1. HfVS₄ (P2/m), 2D sheet, 2-layer-thick film: PBE+D3(BJ) ⟨dNN⟩ 2.408 Å, geometric thickness (center to center of the outermost atoms) 8.603 Å, mean layer spacing 5.619 Å